Calculations on Cs₄Au₆S₅ [P31m] (biaxial ε∥ = +1.5%, (0001) plane) with PBEsol+D3(BJ) (remark: doubtful: it relaxed to a cell whose proportions differ from the given one's by over 8%) yield an electron effective mass of 0.70 m_e.
With rev-vdW-DF2, we obtain for PbCdSe₂ [P3m1] (remark: doubtful) an electron effective mass of 0.36 m_e.
Calculations on B1 MgO (+1.5% [110] uniaxial strain, lateral dimensions fixed) with GLLB-SC yield an electron effective mass of 0.40 m_e.
With PBE, we obtain for Cs₂ZnBr₄ [Pnma] an electron effective mass of 0.39 m_e.
Calculations on MgZn₅O₆ [R3] (biaxial ε∥ = +2%, (0001) plane) with PBE yield an electron effective mass of 0.18 m_e.
Calculations on Mg₃Al₂O₆ [R3m] (biaxial ε∥ = +0.8%, (0001) plane) with PBEsol yield an electron effective mass of 0.34 m_e.
Calculations on InGaAlP3 [Imm2] with PW91 yield an electron effective mass of 0.12 m_e.
Calculations on BaAl₂HfO₆ [P4/mmm] with PBE yield an electron effective mass of 0.55 m_e.
With PBE, we obtain for GeSiO4 [C2] (+1.2% uniaxial strain along [100]) an electron effective mass of 0.65 m_e.
With PBE, we obtain for InGa₂AlO₆ [Cm] (biaxial ε∥ = +0.8%, (001) plane) an electron effective mass of 0.23 m_e.
Calculations on YSc₃Al₂N₆ [C2] (biaxial ε∥ = -2%, (001) plane) with r2SCAN (remark: doubtful) yield an electron effective mass of 0.32 m_e.
Calculations on ZrTi3O8 [P2] (-0.8% uniaxial strain along [001]) with SCAN (remark: doubtful) yield an electron effective mass of 4.08 m_e.
Calculations on Ba3SrTe4 [Pm-3m] (-1% uniaxial strain along [110]) with LDA yield an electron effective mass of 0.29 m_e.
With mBJ, we obtain for Pb₂Hg₂SeSTe₂ [Pmm2] an electron effective mass of 0.29 m_e.
Calculations on BaSrZr₂O₆ [P4/mmm] (applied [100]–[001] shear of +4.5%) with LDA yield an electron effective mass of 0.48 m_e.
With PBEsol, we obtain for K2SbNbO6 [Pm] (+1.5% shear strain between [100] and [010]) (remark: doubtful: it relaxed to a cell whose proportions differ from the given one's by over 8%) an electron effective mass of 0.25 m_e.
Calculations on Ba3HfTi2O9 [Pmm2] (-0.8% uniaxial strain along [010]) with PBEsol yield an electron effective mass of 0.73 m_e.
Calculations on Na3TaNb2O9 [Amm2] with PBEsol yield an electron effective mass of 0.45 m_e.
Calculations on ordered Sc₀.₅In₀.₅N [P4/mmm] (+1% [110] uniaxial strain, lateral dimensions fixed) with r2SCAN yield an electron effective mass of 0.13 m_e.
As measured, SiO2 (amorphous) has an electron mass of 0.5 m_e (film, tunnelling effective mass, thermally grown thin oxide, Fowler-Nordheim tunnelling). With PBE, we obtain for ideal beta-cristobalite SiO₂ (at 1.5 GPa) an electron effective mass of 0.59 m_e.
Calculations on ordered Sn₀.₁₂₅Si₀.₈₇₅C [P3m1] (biaxial ε∥ = +2.4%, (0001) plane) with r2SCAN yield an electron effective mass of 0.38 m_e.
Calculations on Sc₂ZnSnO₆ [P6̄m2] with PBE yield an electron effective mass of 0.37 m_e.
Measurements on TiO2 (I41/amd) find an electron mass of 1 m_e (anatase, smallest effective mass, slightly oxygen-deficient). With PBEsol, we obtain for anatase (TiO₂) an electron effective mass of 0.56 m_e.
Calculations on Na₂Zn₂O₃ [P2₁/c] with r2SCAN yield an electron effective mass of 0.27 m_e.
Calculations on LiInO₂ [R3̄m] with PBEsol yield an electron effective mass of 0.32 m_e.
Experimentally, SiC (alpha, wurtzite, P63mc) at ambient pressure has an electron mass of 0.6 m_e (300 K). With GLLB-SC, we obtain for 10H-SiC [P3m1] (at 15 GPa) an electron effective mass of 0.47 m_e.
With revTPSS, we obtain for Pb₃Hg₂S₅ [C2/m] (remark: doubtful: the gap is so narrow that the bands may be inverted) an electron effective mass of 0.20 m_e.
Calculations on HfZr2SnS8 [I-4] (at 1 GPa) with PBEsol yield an electron effective mass of 0.50 m_e.
Calculations on Ba₂HfZrO₆ [P4/mmm] (ε_biax = -2.4% in the (110) plane, all other strains zero) with PBEsol yield an electron effective mass of 0.46 m_e.
With revPBE, we obtain for K₂NaGaP₂ [Ibam] an electron effective mass of 0.19 m_e.
Calculations on Ca₃BAsO₃ [P6₃/mmc] with r2SCAN+D3(BJ)-ATM yield an electron effective mass of 0.29 m_e.
With PBEsol, we obtain for SnSi3O8 [C2] (+3% uniaxial strain along [010]) an electron effective mass of 0.77 m_e.